Simulation summary

Q: What does r²SCAN give for an In atom (with a share of the trapped electrons; neighbours O at 2.08, 2.30, 2.33, 2.39 and 2.41 Å; nearest metal In at 2.92 Å; 2.48 Å from the defect) at interstitial H (charge -1; as a hydroxyl; nearest metals In at 2.5 Å, In at 2.5 Å, In at 2.5 Å, Ga at 2.9 Å and Ga at 3.1 Å) in amorphous InGaO_x (In/Ga = 1/2) (remark: not checked against measurements; a learned potential made the glass; metals trap two of the electrons, and in HSE06 such forms are almost never as stable as charge +1; includes a lasting rearrangement of the glass; without the cell's charged background, about 0.2 eV higher per unit of positive charge; with the core hole its sign may differ)?
A: The initial-state In 1s binding-energy shift (relative to its element's mean in the defect-free film) is 0.12 eV and the initial-state In 1s binding-energy shift (relative to the same atom without the defect) is -0.15 eV.

Q: What does HISS give for the H–S complex (Hᵢ–S_N) in gallium nitride (GaN) (total spin moment of 0 μB in the +2 charge state and 1 μB in the +1 charge state) (remark: one charge is never the lowest (negative U); the pair isn't bound at some charges; such values missed their lab check)?
A: The vertical photoionization energy (electron release from charge +1) is 1.69 eV and the vertical emission energy if radiative (hole capture at charge +1) is 2.37 eV.

Task: estimate the ωB97M-V/C-PCM//B3LYP-D4 result for the aqueous cleavage of the Si-As bond of SiH2(OH)-AsH2 (a cluster model of arsenic-doped silicon) by acid hydrolysis with H3O⁺ (3 additional explicit H₂O, etchant at 1 mol L⁻¹, associative reaction path) (remark: this method missed its lab check; the change with temperature is unreliable; probably too high, as the hydronium must stay beside the bond).
Answer: log10 of the Eyring rate per bond in s⁻¹ (80 °C, 1 mol/L of etchant) -2.7 and log10 of the Eyring rate per bond in s⁻¹ (160 °C, 1 mol/L of etchant) -1.6

Task: estimate the HSE06-D3(BJ)//r2SCAN+rVV10 result for the reaction O-SiH(NMe2)2* + glycol → O-SiH(NMe2)(OCH2CH2OH)* + HNMe2 (co-reactant's ligand exchange; following O-H* + SiH(NMe2)3 → O-SiH(NMe2)2* + HNMe2; the grafted Si is bonded to one O of the surface) on hydroxylated α-cristobalite SiO₂(101) (single silanols, 4.9 OH/nm²) (simulation box cross-sectional area: 1.63 nm2) (remark: r2SCAN+rVV10 missed its lab check on barriers).
Answer: activation barrier (from the adsorbed state) 0.97 eV, transition-state energy (relative to the separated reactants) -0.05 eV and reverse barrier (from the adsorbed products) 1.29 eV

Q: What does r2SCAN on r2SCAN+rVV10 geometries give for a surface Si atom (bonded to N and 2 Si, and to N of the adsorbate; 1.2 Å below the adsorbate-free surface's top heavy atom) beside reacted NF3 (split into N (on Si) and 3 × F (on Si)) on Si(100)-(2×1) with every dimer capped by one NH₂ and one H, the NH₂ groups aligned on one side of the row (adsorbed at an areal density of 0.85/nm²) (remark: other products may be lower)?
A: The Bader charge of Si (ground state) is 1.75 e and the Bader charge of Si (with the core hole, counting its charge) is 0.85 e.

Q: What does HSE give for Si on Hf's site next to a vacancy of O in HfZrO4 in Pc (polar orthorhombic phase, Hf and Zr in alternate (001) planes, charge -1, spin 1/2, on the O site with 2 Hf and 1 Zr at a mean 2.11 Å, about C1 symmetry, nucleus: O with 1 Si at 1.73 Å, 1 Hf at 2.09 Å and 1 Zr at 2.28 Å, 1.73 Å from the atom with the most spin) (remark: the sign means little, as η is near 1)?
A: The quadrupole coupling eQVzz/h of ¹⁷O is -2.90 MHz and the field-gradient asymmetry η is 0.93.

Q: What does HSE give for the Si–Fe complex (Si_Ga–Fe_Ga) in monoclinic gallium oxide (lowest-energy structure taken separately for each charge) (remark: the pair may not be bound; the supercell may bias an open shell's anisotropy; not checked against measurements)?
A: The slope of the formation energy with tensile biaxial strain in the (001) plane (charge +2, Fermi level at the valence band top) is 85 meV/% and the slope of the formation energy with tensile strain under uniaxial stress along [100] (charge +2, Fermi level at the valence band top) is 35 meV/%.

Q: What does r2SCAN+rVV10 give for the reaction P=O + HCl → P(Cl)-OH of one molecule with one P=O bond in P2O5-SiO2 glass with an atomic ratio Si:P of 8:1 (model composition Si₃₂P₄O₇₄) (1.45 Å P=O bond (chosen for low TS and low product), P attacked with 4 O neighbours, the O of the double bond with 1 P neighbours) (remark: this method missed its lab check on reaction energies; the glass is a bond-switching model)?
A: The reaction energy (from the free gas and the empty glass, negative if favourable) is 0.63 eV.